Simulation summary

| compound | space group | case | theory | net magnetization [μB per atom] |
|---|---|---|---|---|
| Pt2Ni | P-3m1 | (0001) surface, 19.4 Å film | GGA-PBEsol | 0.50 |